Formula, Space group, System, Method, Remark, Result
(100)-oriented KNa2VSe4 surface, "I-42m, #121", 7.5 Å thick film, GGA-PBEsol, -, valence band maximum below the vacuum level 5.69 eV
Sn4SiGe5, Cm, -, MS1, -, density of states within about 0.4 eV of the Fermi energy 0.065 states/eV per atom
Nb2VCN2, "P3m1, #156", -, r²SCAN, -, density of states within about 0.4 eV of the Fermi energy 0.415 states/eV per atom
InMnGaF6, "P312, #149", "neutral hydrogen interstitial, 27-atom simulation cell", r²SCAN, -, total magnetic moment per cell 14 μB; largest single-site spin moment (m_max) 4.400 μB
(100)-oriented FePtNi2 surface, "I-4m2, #119", 3.6 Å thick film, r²SCAN+rVV10, -, theoretical energy gap 0.00 eV
KLi2Sb, -, "(010)-cut slab, around 14 Å in thickness, indices relative to the ordered structure's axes, outermost Li exchanged for Ag", HISS+SOC, -, valence band maximum below the vacuum level 3.92 eV
B4P3N, "Imm2, #44", -, r²SCAN+rVV10, doubtful: the cell and its end members may not have kept one structure, excess enthalpy over a mechanical mixture of Fmm2 BN and Fmm2 BP 188.1 meV/atom
CaNi2SiAs, I4mm, -, HSE, -, density of states within about 0.4 eV of the Fermi energy 0.394 states/eV per atom
Cu4MnNiGe2S8, "Amm2, #38", -, optPBE-vdW, doubtful: it includes the strain energy of another functional's geometry, excess enthalpy over a mechanical mixture of I-42m Cu2MnGeS4 and I-42m Cu2NiGeS4 -1.116 meV/atom
ZrICl, "C2/m, #12", "2D slab, 2-layer slab", optB86b-vdW, -, CBM depth below vacuum 3.61 eV
Ag2TeI6, -, "bismuth atom occupying a tellurium lattice site in a sheet, site fraction 1/4", r²SCAN, -, substitutional energy -1.02 eV
ordered YHf0.5Zr0.5N2, "P2/m, #10", -, GGA-PBEsol, doubtful, density of states within about 0.4 eV of the Fermi energy 0.263 states/eV per atom
Y5FeTe4, "I4/m, #87", -, PBEsol+DMFT, -, max. long-lived d moment (PM state) 0.282 μB; maximum instantaneous local moment of a d shell 1.714 μB; quasiparticle mass renormalisation 1.038
Cr3Si-type Mo3Al, -, "palladium atom occupying an aluminum lattice site, site fraction 1/8", HSE, -, substitutional energy 1.63 eV
CaTa2Ru3, "P4/mmm, #123", -, mBEEF, -, volume per atom 17.1 Å^3/atom
Mg2FeTaO6, "R3, #146", "chlorine atom occupying an oxygen lattice site (site 1 of 2), x_Cl = 2.38%", HSE, not the ground state, theoretical widest band gap in the vicinity of the Fermi level 1.473 eV; total magnetic moment per cell 34 μB; largest single-site spin moment (m_max) 4.137 μB
KClF6, "R-3, #148", "selenium atom occupying a chlorine lattice site, site fraction 1/4", GW (G0W0@r²SCAN), -, theoretical E_LUMO − E_HOMO 3.940 eV
thortveitite (Sc2Si2O7), "C2/m, #12", "niobium atom occupying a scandium lattice site, site fraction 1/6", r²SCAN, -, total magnetic moment per cell 2 μB
(10-10)-oriented WNi2 surface, "P6/mmm, #191", 3.5 Å thick film, HSE, -, density of states within about 0.2 eV of the Fermi energy 0.568 states/eV per atom; spin polarization around the Fermi energy -41.82 %; largest single-site spin moment (m_max) 0.847 μB
BiSbSe2Te, "P2_1/m, #11", -, rVV10, doubtful: the gap is so narrow that the bands may be inverted, electron band mass 0.11 mₑ
TaW2SnS8, -, "neutral vacancy on the sulfur sublattice (next to 1 Ta and 2 W) in a sheet, 36-atom supercell, elemental reference states", optPBE-vdW, doubtful: it includes the strain energy of another functional's geometry, formation energy 2.80 eV
(110)-oriented K2NiO2 surface, "I4/mmm, #139", 8.3 Å thick film, HISS, -, theoretical energy gap 4.87 eV
(10-10)-oriented Hf2CrB6 surface, "P6/mmm, #191", 4.6 Å thick film, HSE, doubtful, WF 4.27 eV
Y8SiTe3Se3, "R-3m, #166", "neutral silicon interstitial, 30-atom simulation cell", HSE, -, density of states within about 0.4 eV of the Fermi energy 0.353 states/eV per atom